With HSE06, we obtain for the (110) surface of HfZr2Ti2N5 (I4mm) (6.6 Å film) (remark: doubtful: it includes the strain energy of another functional's geometry) a surface energy σ of 1.37 J/m^2.
With r2SCAN, we obtain for the (110) face of Sn<sub>2</sub>Ag<sub>8</sub>Mg (No. 12) (film 11.8 angstroms in thickness) a surface energy σ of 0.95 J/m^2.